Relaxed structures from a DFT study of N on O's site near the interface of amorphous HfO2 on amorphous InGaZn4O7

They can include metastable forms and reference structures, such as a clean host or a free molecule. Learned potentials proposed many of the starting structures, and made any amorphous part.

A periodic cell (Ga11Hf40In11NO156Zn44, charge +3), relaxed in r2SCAN:
263
Lattice="11 0 0 0 11 0 0 0 26.5684" pbc="T T T"
O 3.355 6.541 0.257
O 0.382 6.915 0.597
O 6.614 8.766 0.724
In 1.747 2.419 0.899
Zn 7.498 7.054 1.085
Zn 2.908 8.336 1.124
O 9.726 9.164 1.116
O 1.943 10.03 1.064
Zn 0.042 10.658 1.155
O 6.291 5.534 1.331
Zn 6.122 1.72 1.423
O 1.467 4.393 1.524
In 7.932 10.262 1.538
O 5.387 10.87 1.558
O 10.976 1.46 1.939
Zn 4.517 6.013 1.888
Zn 3.477 0.003 2.052
Zn 10.297 7.545 2.189
O 7.917 1.216 2.316
O 5.413 3.165 2.447
Zn 5.53 8.993 2.532
O 2.72 1.716 2.571
O 4.093 7.79 2.619
Ga 9.386 2.198 2.738
O 8.943 3.957 2.656
Zn 6.964 4.255 2.672
O 8.499 7.055 2.779
Zn 1.513 5.065 3.283
O 3.531 5.355 3.512
O 7.069 9.72 3.531
Zn 1.06 1.728 3.747
In 3.835 3.148 3.735
O 0.145 6.371 3.69
O 4.038 10.415 3.93
O 10.291 9.044 3.971
In 9.073 5.519 4.15
Zn 5.841 0.085 4.333
Zn 8.297 8.506 4.405
O 10.064 1.748 4.477
O 1.811 3.431 4.451
O 2.204 8.238 4.542
O 7.11 4.727 4.591
Ga 3.561 6.89 4.623
Zn 10.177 10.81 4.744
Ga 0.424 7.838 4.807
O 5.095 1.931 4.983
O 1.331 0.175 5.094
Ga 2.792 9.908 5.13
Zn 6.441 3.21 5.484
O 5.101 7.311 5.529
O 8.305 7.035 5.664
Zn 1.087 4.54 5.936
O 10.094 4.808 5.881
Zn 6.527 6.026 6.023
Zn 9.611 2.907 6.106
O 8.934 10.281 6.134
O 2.445 5.973 6.181
O 6.038 10.727 6.333
O 0.129 7.78 6.614
Ga 1.216 1.204 6.659
Zn 4.693 1.178 6.726
O 7.813 2.281 6.725
Zn 5.398 8.86 6.654
O 5.379 4.401 6.831
Ga 7.707 0.37 6.942
O 0.49 2.85 6.934
O 3.314 9.363 6.861
In 9.486 6.426 7.336
O 2.888 1.001 7.412
Zn 10.217 9.425 7.389
Zn 3.722 5.141 7.453
Zn 1.997 7.539 7.546
O 0.145 0.151 7.732
O 7.666 5.36 7.953
O 6.356 8.203 8.265
In 6.586 3.523 8.396
O 5.236 1.898 8.475
Ga 2.656 10.324 8.459
Zn 0.632 3.755 8.733
O 7.683 0.146 8.764
O 2.606 4.018 8.828
O 10.708 5.46 8.774
O 3.481 6.759 8.78
O 9.408 8.255 8.773
O 1.478 8.939 8.873
Zn 3.311 2.224 9.183
Zn 4.622 8.238 9.308
Ga 0.231 0.791 9.472
In 6.73 6.323 9.526
Zn 5.728 0.41 9.587
O 4.196 10.117 9.579
O 2.041 0.631 9.843
In 7.7 9.221 9.775
O 10.715 2.474 9.858
O 5.315 4.79 9.989
In 10.945 8.806 10.34
O 7.324 3.007 10.399
In 3.247 5.382 10.394
O 10.104 10.745 10.428
Zn 8.19 1.238 10.458
Ga 10.237 5.791 10.495
O 6.044 7.876 10.749
O 8.374 6.018 10.877
O 4.015 2 11.043
O 6.826 10.857 11.115
O 0.467 6.981 11.205
Zn 5.527 3.256 11.337
O 8.863 8.765 11.52
In 3.316 10.862 11.508
Zn 8.351 4.159 11.627
Zn 10.718 2.516 11.815
O 10.345 4.432 11.763
O 1.55 9.657 11.919
O 2.197 4.49 12.02
O 3.658 6.753 12.066
O 9.017 1.511 12.302
Zn 2.048 7.839 12.29
Zn 9.28 10.523 12.251
Zn 2.685 2.569 12.386
Ga 5.139 7.828 12.363
Zn 8.195 7.276 12.531
O 4.567 9.533 12.612
Zn 6.174 10.716 12.943
Zn 0.503 5.466 13.045
O 0.943 1.658 13.082
O 5.076 3.946 13.123
O 3.737 0.793 13.466
Zn 3.428 5.084 13.494
O 6.383 7.042 13.465
Zn 0.931 10.687 13.506
O 8.076 4.031 13.555
O 6.449 1.551 13.758
O 9.49 6.604 13.822
Ga 8.175 2.194 13.863
O 1.332 7.128 13.942
O 10.07 9.946 13.946
Zn 6.351 5.036 13.989
O 2.899 3.099 14.339
Zn 10.617 8.084 14.343
O 6.918 9.61 14.375
O 10.921 4.248 14.622
Hf 4.752 2.202 14.674
Zn 3.882 10.222 14.713
Hf 1.053 2.672 14.971
O 1.923 9.913 15.021
O 9.184 1.445 15.194
Hf 9.164 5.153 15.229
O 4.236 8.318 15.169
O 3.115 5.713 15.287
Hf 8.532 10.345 15.383
O 7.173 5.874 15.55
Hf 6.381 7.857 15.563
Hf 2.426 7.573 15.719
O 5.114 3.761 16.016
O 4.606 0.758 16.123
O 8.305 8.319 16.094
O 0.639 1.227 16.242
O 0.457 8.126 16.215
O 8.134 3.69 16.25
O 7.332 0.541 16.545
O 1.91 3.3 16.733
O 9.917 10.051 16.781
Hf 0.927 10.322 16.775
Hf 3.405 4.621 16.984
O 9.621 5.99 16.956
O 5.442 6.645 17.072
O 5.794 9.197 17.199
Hf 8.626 2.012 17.331
Hf 6.626 4.811 17.367
Hf 9.907 7.966 17.507
O 2.636 8.952 17.464
Hf 5.701 0.166 17.708
O 2.817 6.435 17.769
O 10.277 3.478 18.085
Hf 4.446 7.97 18.217
O 1.883 0.387 18.34
Hf 0.931 2.244 18.339
O 10.118 1.056 18.432
O 4.886 4.492 18.448
O 7.336 3.107 18.493
O 7.697 5.95 18.767
O 0.187 9.407 18.795
O 0.062 6.61 18.876
O 8.586 8.744 18.865
O 7.481 0.569 18.99
O 2.35 3.976 19.013
Hf 9.574 5.12 19.066
O 4.343 10.081 19.087
O 5.036 1.687 19.237
Hf 2.07 9.596 19.386
Hf 9.229 10.613 19.603
Hf 1.704 5.897 19.823
O 5.598 7.49 19.832
Hf 4.174 3.497 20.021
O 2.976 7.78 20.078
Hf 7.618 7.664 20.255
O 0.877 1.997 20.451
Hf 7.243 2.257 20.464
O 8.698 3.841 20.588
O 0.082 4.676 20.589
Hf 4.438 0.316 20.706
O 9.164 6.607 20.836
O 9.002 1.276 20.897
O 5.881 3.868 21.104
O 3.268 5.076 21.113
O 8.014 9.593 21.103
O 2.452 10.601 21.072
Hf 10.263 2.783 21.34
O 3.5 2.034 21.368
O 6.209 0.748 21.496
O 10.973 8.996 21.526
Hf 4.598 7.622 21.637
N 10.214 9.974 21.63
O 1.124 6.614 21.781
O 4.882 9.606 21.775
O 6.71 7.801 22.241
Hf 1.876 1.101 22.303
Hf 10.24 5.833 22.302
Hf 6.708 10.081 22.599
O 7.458 2.695 22.804
O 10.926 1.431 22.891
Hf 6.611 4.408 23.005
O 4.829 6.069 22.976
O 10.294 3.968 23.058
Hf 3.225 4.626 23.063
Hf 1.294 8.147 23.177
O 3.29 8.098 23.194
O 1.933 3.069 23.338
O 8.197 5.825 23.305
O 8.068 0.227 23.522
O 1.053 10.207 23.462
O 4.814 3.614 23.787
O 3.051 0.652 23.884
O 10.744 6.979 23.937
Hf 9.956 10.834 23.96
O 9.052 8.916 24.341
O 5.643 0.709 24.417
Hf 7.5 7.486 24.351
O 6.171 9.042 24.423
O 2.543 5.849 24.477
Hf 0.194 2.786 24.567
Hf 7.437 1.779 24.79
Hf 4.114 7.21 24.935
O 9.53 1.703 24.998
O 7.548 3.932 25.033
Hf 4.041 2.092 25.051
O 1.459 8.37 25.206
Zn 9.116 5.033 25.272
O 5.952 6.409 25.26
Hf 2.094 10.448 25.407
O 1.217 1.407 25.713
O 10.932 4.439 25.657
O 10.88 10.251 25.725
Hf 10.428 8.187 25.808
O 3.876 9.042 25.851
O 2.828 3.557 25.98
O 8.697 6.845 25.981
Hf 5.549 10.341 26.015
O 5.743 2.574 26.193
O 7.394 0.292 26.291
O 3.72 0.566 26.344
Zn 6.131 4.526 26.273
Hf 1.617 5.437 26.414

A periodic cell (Ga11Hf40In11NO156Zn44, charge +5), relaxed in r2SCAN:
263
Lattice="11 0 0 0 11 0 0 0 26.5684" pbc="T T T"
O 3.358 6.508 0.305
O 0.404 7.055 0.495
O 6.64 8.886 0.846
In 1.808 2.405 0.938
O 9.78 9.418 0.994
Zn 0.083 10.898 1.045
Zn 7.463 7.141 1.136
O 6.265 5.633 1.225
O 1.916 10.036 1.191
Zn 6.142 1.807 1.393
Zn 2.912 8.343 1.429
O 1.699 4.39 1.544
In 7.969 10.367 1.662
O 5.323 10.98 1.676
Zn 4.516 5.96 1.915
O 10.979 1.599 2.04
Zn 3.444 0.001 2.237
O 5.393 3.286 2.317
Zn 10.311 7.867 2.258
O 7.897 1.318 2.416
O 2.749 1.744 2.63
O 8.978 4.075 2.61
Zn 6.994 4.34 2.563
O 8.563 7.182 2.712
Zn 5.566 9.021 2.678
Ga 9.381 2.312 2.787
O 4.179 7.754 2.755
Zn 1.537 5.112 3.308
O 3.561 5.376 3.55
O 0.189 6.466 3.605
O 7.104 9.804 3.597
In 3.874 3.215 3.719
Zn 1.052 1.826 3.79
O 10.337 9.116 3.957
O 4.085 10.407 4.021
In 9.084 5.646 4.095
Zn 5.876 0.201 4.328
O 10.049 1.825 4.524
O 1.835 3.494 4.465
O 7.115 4.815 4.503
O 2.228 8.301 4.524
Ga 3.609 6.948 4.625
Zn 8.328 8.726 4.648
Ga 0.463 7.872 4.8
Zn 10.24 10.892 4.757
O 5.142 2.005 4.938
O 1.339 0.228 5.11
Ga 2.789 9.952 5.19
Zn 6.503 3.288 5.429
O 5.13 7.359 5.566
O 8.328 7.099 5.65
O 10.11 4.893 5.828
Zn 1.102 4.602 5.944
Zn 6.554 6.07 6.003
Zn 9.621 3.002 6.112
O 8.93 10.278 6.086
O 2.454 6.041 6.152
O 6.054 10.791 6.328
O 0.139 7.828 6.594
Ga 1.22 1.272 6.673
Zn 4.713 1.259 6.696
O 7.827 2.335 6.701
Zn 5.423 8.925 6.657
O 5.407 4.425 6.777
Ga 7.731 0.419 6.922
O 0.497 2.922 6.929
O 3.327 9.382 6.892
In 9.502 6.465 7.322
O 2.904 1.031 7.389
Zn 3.758 5.19 7.375
Zn 10.261 9.472 7.394
Zn 2.021 7.595 7.526
O 0.085 0.243 7.706
O 7.669 5.413 7.91
In 6.618 3.559 8.35
O 6.382 8.254 8.266
O 5.255 1.942 8.45
Ga 2.675 10.362 8.463
O 7.717 0.189 8.737
Zn 0.638 3.787 8.734
O 3.505 6.805 8.716
O 2.619 4.044 8.753
O 10.69 5.474 8.765
O 9.413 8.297 8.752
O 1.446 9.006 8.83
Zn 3.317 2.255 9.156
Zn 4.643 8.267 9.288
Ga 0.226 0.824 9.465
In 6.741 6.363 9.501
Zn 5.738 0.457 9.567
O 4.206 10.139 9.593
O 2.036 0.655 9.817
In 7.723 9.266 9.764
O 10.746 2.511 9.881
O 5.327 4.822 9.936
In 3.24 5.404 10.281
In 10.933 8.838 10.309
Zn 8.242 1.256 10.425
O 7.369 3.031 10.357
O 10.099 10.773 10.418
Ga 10.243 5.817 10.491
O 6.068 7.922 10.75
O 8.376 6.039 10.861
O 4.029 1.989 10.995
O 0.498 7.013 11.119
O 6.843 10.874 11.076
Zn 5.551 3.234 11.218
O 8.877 8.793 11.536
In 3.319 10.88 11.489
Zn 8.361 4.186 11.616
Zn 10.765 2.558 11.831
O 10.367 4.477 11.783
O 2.233 4.45 11.948
O 3.625 6.839 11.912
O 1.543 9.714 11.944
Zn 1.984 7.859 12.24
O 9.074 1.512 12.268
Ga 5.115 7.869 12.328
Zn 9.336 10.53 12.281
Zn 2.728 2.577 12.424
Zn 8.138 7.292 12.496
O 4.563 9.576 12.706
Zn 6.269 10.646 12.901
O 5.099 3.866 13.009
Zn 0.581 5.414 13.043
O 0.963 1.744 13.166
Zn 3.597 5.156 13.184
O 3.634 0.893 13.413
O 6.307 7.021 13.445
O 8.107 4.022 13.547
Zn 0.949 10.74 13.545
O 6.503 1.473 13.712
Ga 8.204 2.182 13.789
O 9.393 6.652 13.833
O 1.212 7.137 13.87
Zn 6.346 4.945 13.998
O 10.067 9.994 14.044
Zn 10.537 8.104 14.342
O 6.985 9.571 14.367
Hf 4.803 2.14 14.576
O 2.956 3.174 14.601
O 10.962 4.287 14.68
Zn 3.847 10.225 14.733
O 3.245 5.823 14.874
Hf 1.064 2.688 15.069
O 1.89 9.929 15.059
O 9.187 1.444 15.154
Hf 9.194 5.23 15.241
O 4.217 8.336 15.332
O 7.201 5.868 15.501
Hf 6.407 7.816 15.512
Hf 8.521 10.298 15.464
Hf 2.338 7.569 15.602
O 5.3 3.783 15.786
O 4.624 0.719 16.022
O 8.151 3.752 16.197
O 0.319 8.133 16.232
O 8.303 8.301 16.171
O 0.591 1.231 16.333
Hf 3.439 4.597 16.468
O 7.37 0.558 16.599
O 1.876 3.371 16.869
Hf 0.894 10.26 16.872
O 5.492 6.549 16.999
Hf 8.73 2.096 17.129
O 9.505 5.975 17.078
O 5.831 9.192 17.11
O 9.765 10.064 17.079
O 2.796 6.375 17.195
Hf 6.569 4.748 17.283
O 2.494 8.937 17.444
Hf 5.681 0.084 17.647
Hf 9.857 7.907 17.642
Hf 4.35 7.929 17.926
O 10.24 3.473 18.037
O 4.692 4.339 18.194
O 7.256 2.872 18.329
O 1.74 0.301 18.434
Hf 0.883 2.187 18.376
O 9.996 1.117 18.471
O 7.549 5.732 18.905
O 0.156 9.258 18.875
O 0.044 6.441 19.01
O 4.2 9.976 19.025
O 7.264 0.16 19.093
O 5.018 1.584 19.195
Hf 9.491 4.999 19.151
O 8.542 8.546 19.195
O 2.133 3.789 19.337
Hf 9.142 10.559 19.372
O 3.028 7.33 19.495
Hf 2.032 9.308 19.524
O 5.571 7.711 19.594
Hf 4.135 3.451 19.899
Hf 1.546 5.592 20.025
Hf 7.109 2.047 20.236
Hf 7.396 7.263 20.368
O 0.666 1.888 20.502
Hf 4.373 0.171 20.623
O 8.526 3.589 20.563
O 10.856 4.457 20.707
O 8.838 1.07 20.859
O 5.863 3.609 20.96
O 9.114 6.351 20.962
O 2.398 10.699 21.005
O 3.468 5.151 21.093
Hf 4.273 7.477 21.196
O 3.545 2.011 21.31
Hf 10.045 2.597 21.443
O 2.197 8.258 21.429
O 6.101 0.667 21.543
O 9.667 9.903 21.473
N 10.701 9.236 21.592
O 6.029 6.349 21.725
O 4.779 9.413 21.762
Hf 1.852 1.266 22.078
O 1.177 5.885 22.132
O 7.404 8.506 22.346
Hf 10.031 5.591 22.544
Hf 6.317 4.539 22.729
O 0.155 9.355 22.777
Hf 6.328 10.206 22.928
O 10.948 1.163 22.977
Hf 2.854 4.816 23.043
O 1.733 3.154 23.108
O 3.719 6.895 23.099
O 10.127 3.692 23.209
Hf 1.573 7.664 23.177
O 7.27 2.939 23.264
O 8.119 5.699 23.394
O 7.946 0.278 23.556
O 4.547 3.869 23.592
O 2.631 0.685 23.938
O 10.685 7.037 23.987
Hf 9.765 10.812 24.039
Hf 7.411 7.456 24.169
O 5.501 0.522 24.403
O 2.577 8.746 24.484
O 2.226 5.976 24.623
O 5.801 8.809 24.579
O 8.748 9.018 24.646
Hf 0.351 2.639 24.667
Hf 4.032 2.096 24.82
O 5.822 6.152 24.846
Hf 7.491 1.925 24.973
O 9.583 1.532 25.111
Hf 4.133 7.402 25.113
O 0.219 9.8 25.262
O 2.455 3.258 25.627
Hf 2.255 10.426 25.619
O 10.974 4.312 25.747
Hf 10.165 8.134 25.791
Zn 9.173 4.949 25.881
O 5.587 2.686 25.95
O 7.909 3.632 26.001
O 8.555 6.804 25.976
O 0.958 1.109 26.096
Zn 6.183 4.589 26.153
Hf 5.518 10.364 26.236
O 3.737 0.695 26.307
O 3.946 9.057 26.42
O 7.268 0.437 26.454
Hf 1.53 5.497 26.488

A periodic cell (Ga11Hf40In11NO156Zn44, charge +4, net moment 1 μB), relaxed in r2SCAN:
263
Lattice="11 0 0 0 11 0 0 0 26.5684" pbc="T T T"
O 3.33 6.493 0.325
O 0.378 7.08 0.484
O 6.654 8.879 0.847
In 1.79 2.425 0.944
O 9.764 9.42 0.988
Zn 0.059 10.907 0.984
Zn 7.485 7.122 1.106
O 6.269 5.624 1.23
O 1.912 10.03 1.175
Zn 6.124 1.816 1.36
Zn 2.905 8.329 1.417
O 1.631 4.404 1.538
In 7.963 10.374 1.66
O 5.329 10.977 1.675
Zn 4.508 5.947 1.903
O 10.962 1.586 2.042
Zn 3.441 0 2.21
Zn 10.305 7.853 2.232
O 5.388 3.28 2.336
O 7.879 1.323 2.417
O 2.74 1.742 2.624
Zn 6.987 4.333 2.573
Zn 5.572 9.008 2.635
O 8.961 4.062 2.653
O 8.552 7.187 2.72
Ga 9.37 2.302 2.79
O 4.178 7.746 2.76
Zn 1.524 5.106 3.307
O 3.546 5.368 3.546
O 0.176 6.459 3.608
O 7.091 9.799 3.595
In 3.862 3.205 3.723
Zn 1.041 1.809 3.782
O 10.326 9.108 3.951
O 4.062 10.416 4.013
In 9.073 5.644 4.099
Zn 5.857 0.191 4.313
O 10.039 1.812 4.53
O 1.821 3.482 4.465
O 7.096 4.819 4.517
O 2.218 8.294 4.525
Ga 3.609 6.951 4.603
Zn 8.319 8.698 4.607
Zn 10.221 10.881 4.75
Ga 0.45 7.867 4.794
O 5.13 1.997 4.945
O 1.325 0.22 5.111
Ga 2.777 9.948 5.183
Zn 6.487 3.284 5.427
O 5.112 7.348 5.58
O 8.318 7.096 5.655
O 10.098 4.887 5.836
Zn 1.089 4.594 5.943
Zn 6.542 6.066 6.012
Zn 9.608 2.994 6.108
O 8.917 10.275 6.086
O 2.438 6.032 6.156
O 6.04 10.784 6.325
O 0.128 7.825 6.591
Zn 4.699 1.249 6.698
Ga 1.206 1.264 6.672
O 7.813 2.329 6.705
Zn 5.412 8.921 6.657
O 5.39 4.414 6.785
Ga 7.716 0.411 6.92
O 0.484 2.913 6.933
O 3.313 9.378 6.889
In 9.492 6.46 7.324
O 2.89 1.026 7.393
Zn 3.743 5.186 7.376
Zn 10.242 9.466 7.386
Zn 2.014 7.589 7.518
O 0.079 0.232 7.711
O 7.655 5.409 7.913
O 6.368 8.246 8.268
In 6.603 3.55 8.352
O 5.241 1.932 8.455
Ga 2.663 10.354 8.464
O 7.702 0.182 8.737
Zn 0.626 3.78 8.736
O 3.493 6.794 8.72
O 9.403 8.29 8.748
O 2.606 4.034 8.76
O 10.672 5.463 8.771
O 1.442 8.993 8.833
Zn 3.305 2.245 9.165
Zn 4.631 8.256 9.293
Ga 0.217 0.816 9.469
In 6.731 6.351 9.51
Zn 5.725 0.448 9.573
O 4.195 10.13 9.594
O 2.027 0.645 9.822
In 7.709 9.257 9.761
O 10.74 2.502 9.889
O 5.316 4.811 9.938
In 3.229 5.393 10.289
In 10.924 8.827 10.307
Zn 8.227 1.251 10.429
O 7.359 3.025 10.358
O 10.087 10.761 10.415
Ga 10.232 5.807 10.5
O 6.054 7.909 10.752
O 8.365 6.027 10.87
O 4.021 1.976 11.003
O 0.489 7.005 11.119
O 6.832 10.868 11.082
Zn 5.542 3.227 11.227
O 8.859 8.777 11.526
In 3.31 10.869 11.498
Zn 8.35 4.176 11.629
Zn 10.763 2.548 11.842
O 10.36 4.467 11.79
O 3.615 6.826 11.915
O 1.533 9.705 11.944
O 2.227 4.438 11.956
Zn 1.977 7.852 12.247
O 9.064 1.51 12.268
Ga 5.108 7.852 12.336
Zn 9.316 10.519 12.269
Zn 2.733 2.567 12.448
Zn 8.128 7.285 12.512
O 4.552 9.558 12.7
Zn 6.251 10.637 12.908
O 5.092 3.86 13.012
Zn 0.569 5.406 13.057
O 0.962 1.732 13.175
Zn 3.587 5.146 13.198
O 3.645 0.873 13.426
O 6.294 7.003 13.455
O 8.095 4.016 13.555
Zn 0.933 10.725 13.554
O 6.503 1.463 13.725
Ga 8.203 2.179 13.801
O 9.393 6.642 13.837
O 1.213 7.126 13.873
Zn 6.333 4.929 14.029
O 10.055 9.979 14.011
Zn 10.535 8.097 14.354
O 6.97 9.555 14.361
Hf 4.806 2.127 14.6
O 2.956 3.156 14.598
O 10.957 4.277 14.687
Zn 3.837 10.225 14.759
O 3.244 5.817 14.889
Hf 1.064 2.682 15.083
O 1.88 9.922 15.068
O 9.189 1.441 15.16
Hf 9.191 5.225 15.261
O 4.199 8.342 15.35
Hf 8.518 10.303 15.446
O 7.202 5.869 15.521
Hf 6.388 7.813 15.531
Hf 2.323 7.558 15.622
O 5.305 3.785 15.78
O 4.634 0.715 16.047
O 8.162 3.742 16.212
O 0.321 8.097 16.228
O 8.281 8.304 16.179
O 0.6 1.236 16.356
Hf 3.447 4.6 16.487
O 7.38 0.543 16.615
O 1.883 3.372 16.87
Hf 0.898 10.253 16.892
O 5.462 6.548 17.001
O 9.808 10.055 16.974
O 9.521 5.981 17.081
O 5.832 9.179 17.125
Hf 8.731 2.078 17.158
O 2.775 6.362 17.217
Hf 6.575 4.757 17.304
O 2.469 8.927 17.484
Hf 9.832 7.94 17.631
Hf 5.704 0.072 17.679
Hf 4.324 7.945 17.954
O 10.241 3.455 18.059
O 4.703 4.335 18.197
O 7.256 2.873 18.333
Hf 0.887 2.181 18.39
O 1.727 0.29 18.471
O 9.992 1.076 18.495
O 0.105 9.272 18.831
O 7.557 5.75 18.889
O 0.045 6.466 19.017
O 4.227 9.968 19.02
O 7.272 0.173 19.14
Hf 9.496 5.018 19.149
O 5.021 1.598 19.191
O 8.527 8.579 19.202
O 2.149 3.803 19.328
O 2.988 7.33 19.517
Hf 9.169 10.569 19.511
O 5.554 7.655 19.607
Hf 1.943 9.31 19.608
Hf 4.139 3.459 19.915
Hf 1.574 5.617 19.994
Hf 7.109 2.072 20.257
Hf 7.404 7.305 20.388
O 0.679 1.91 20.497
O 8.537 3.615 20.543
Hf 4.386 0.176 20.608
O 10.874 4.49 20.704
O 8.812 1.117 20.917
O 5.868 3.642 20.971
O 9.092 6.35 20.957
O 2.443 10.729 21.003
O 3.491 5.168 21.096
Hf 4.279 7.483 21.224
O 3.549 2.031 21.308
Hf 10.06 2.634 21.438
O 2.33 8.297 21.477
N 0.029 9.366 21.5
O 9.844 9.973 21.477
O 6.083 0.714 21.564
O 4.819 9.426 21.739
O 6.09 6.376 21.809
Hf 1.864 1.271 22.086
O 1.206 5.947 22.106
O 7.413 8.538 22.294
Hf 10.085 5.632 22.506
Hf 6.325 4.535 22.756
O 0.438 9.516 22.8
O 10.966 1.259 22.945
Hf 6.336 10.234 22.918
Hf 2.858 4.842 23.047
O 1.751 3.178 23.116
O 3.754 6.897 23.128
O 10.137 3.742 23.19
Hf 1.572 7.735 23.183
O 7.285 2.93 23.252
O 7.974 0.261 23.507
O 8.192 5.675 23.461
O 4.551 3.875 23.604
Hf 9.828 10.729 23.829
O 2.639 0.707 23.95
O 10.7 7.061 23.977
Hf 7.398 7.471 24.106
O 5.526 0.53 24.405
O 2.589 8.73 24.546
O 2.229 5.987 24.632
O 5.811 8.812 24.565
O 8.764 9.005 24.552
Hf 0.334 2.627 24.651
Hf 4.044 2.117 24.842
Hf 7.555 1.876 24.944
O 5.84 6.138 24.852
O 9.613 1.473 25.026
Hf 4.138 7.376 25.138
O 0.192 9.842 25.256
Zn 9.112 4.985 25.511
Hf 2.249 10.438 25.618
O 2.477 3.263 25.652
O 10.951 4.333 25.686
Hf 10.141 8.164 25.765
O 7.947 3.615 25.938
O 8.531 6.844 25.937
O 5.599 2.676 25.986
O 0.965 1.127 26.108
Zn 6.231 4.569 26.158
Hf 5.527 10.357 26.221
O 3.752 0.674 26.303
O 7.277 0.429 26.451
Hf 1.474 5.503 26.47
O 3.988 9.031 26.451
